| compound | space group | system | functional | heat of solution of Te [eV] | heat of solution of Te at saturation [eV] | change of volume by one atom of Te [Å³] | binding energy of Te with a vacancy [eV] |
|---|---|---|---|---|---|---|---|
| Ga2 Nb3 | P4/mbm | tellurium dissolved at low concentration | DFT-r2SCAN | 0.02 | 1.05 | 7.5 | 1.33 |